First-principles data

crystal; space group; functional; calculated band gap [eV]
MgCuP (magnesium copper phosphide); Pnma; HSE; 0.5